DFT results

r2SCAN with HSE06 band edges predicts that magnesium on the thulium site in Ba$_2$TmNbO$_6$ [Fm$\bar{3}$m] (remark: further charges may be stable) has an unpaired electron count excluding 4f shells at charge 0 of 1.